Computed values

1. Al3InP2Sb2 in R3m: PBEsol+D3(BJ)+SOC elastic stiffness constant C13 38.18 GPa, elastic stiffness constant C33 127.2 GPa, elastic stiffness constant C44 27.11 GPa, Poisson's ratio (Hill) 0.293, empirically estimated Vickers hardness 4.848 GPa, polycrystalline longitudinal elastic wave velocity vl 5.140 km/s
2. NaSbTe2 in R3m: DFT-PBEsol elastic stiffness constant C13 18.66 GPa, elastic stiffness constant C33 52.67 GPa, elastic stiffness constant C44 10.37 GPa, Poisson's ratio (Hill) 0.305, polycrystalline longitudinal elastic wave velocity vl 3.082 km/s, transverse wave speed cT in a polycrystalline solid 1.634 km/s
3. LiZnAs (lithium zinc arsenide) in P4/nmm: DFT-PBEsol elastic stiffness constant C13 21.98 GPa, elastic stiffness constant C33 84.18 GPa, elastic stiffness constant C44 22.24 GPa, Poisson's ratio (Hill) 0.306, polycrystalline longitudinal elastic wave velocity vl 3.980 km/s, transverse wave speed cT in a polycrystalline solid 2.105 km/s
4. CaAg2Te2 (calcium silver telluride) in P-3m1: DFT-r2SCAN elastic stiffness constant C13 32.52 GPa, elastic stiffness constant C33 73.51 GPa, elastic stiffness constant C44 12.54 GPa, Poisson's ratio (Hill) 0.346, polycrystalline longitudinal elastic wave velocity vl 3.321 km/s, transverse wave speed cT in a polycrystalline solid 1.611 km/s
5. Ru2Ni intermetallic in I4/mmm: SOGGA elastic stiffness constant C13 225.2 GPa, elastic stiffness constant C33 399.2 GPa, elastic stiffness constant C44 199.1 GPa, ħω_p (directional average) 6.764 eV, ab-plane unscreened plasma frequency 7.359 eV, bare c-axis plasma frequency ωp,c 5.381 eV
6. CaBiAsO6 in P312: DFT-PBEsol elastic stiffness constant C13 52.59 GPa, elastic stiffness constant C33 111.6 GPa, elastic stiffness constant C44 41.87 GPa, Poisson's ratio (Hill) 0.292, polycrystalline longitudinal elastic wave velocity vl 5.348 km/s, transverse wave speed cT in a polycrystalline solid 2.898 km/s
7. Rh4Co intermetallic in I4/m: DFT-PBEsol elastic stiffness constant C13 199.0 GPa, elastic stiffness constant C33 410.3 GPa, elastic stiffness constant C44 195.7 GPa, maximum site-projected spin moment 1.555 Bohr magnetons, Poisson's ratio (Hill) 0.260, polycrystalline longitudinal elastic wave velocity vl 6.296 km/s
8. LaCaAsTe in R3m: DFT-PBEsol elastic stiffness constant C13 35.84 GPa, elastic stiffness constant C33 77.59 GPa, elastic stiffness constant C44 38.31 GPa, Poisson's ratio (Hill) 0.251, polycrystalline longitudinal elastic wave velocity vl 4.190 km/s, transverse wave speed cT in a polycrystalline solid 2.416 km/s
9. BaCuZnIn intermetallic in R3m: DFT-PBEsol elastic stiffness constant C13 24.36 GPa, elastic stiffness constant C33 69.58 GPa, elastic stiffness constant C44 11.25 GPa, ħω_p (directional average) 4.603 eV, ab-plane unscreened plasma frequency 5.169 eV, bare c-axis plasma frequency ωp,c 3.180 eV
10. VSiW in I4mm: DFT-PBEsol elastic stiffness constant C13 170.0 GPa, elastic stiffness constant C33 439.9 GPa, elastic stiffness constant C44 85.29 GPa, Poisson's ratio (Hill) 0.316, polycrystalline longitudinal elastic wave velocity vl 5.915 km/s, transverse wave speed cT in a polycrystalline solid 3.069 km/s
11. HfNiAg intermetallic in I4mm: DFT-PBEsol elastic stiffness constant C13 114.8 GPa, elastic stiffness constant C33 216.2 GPa, elastic stiffness constant C44 65.95 GPa, ħω_p (directional average) 4.252 eV, ab-plane unscreened plasma frequency 4.564 eV, bare c-axis plasma frequency ωp,c 3.546 eV
12. Mg2GeSiSb4 in I-4: DFT-PBEsol elastic stiffness constant C13 37.50 GPa, elastic stiffness constant C33 53.48 GPa, elastic stiffness constant C44 26.16 GPa, Poisson's ratio (Hill) 0.320, polycrystalline longitudinal elastic wave velocity vl 4.003 km/s, transverse wave speed cT in a polycrystalline solid 2.061 km/s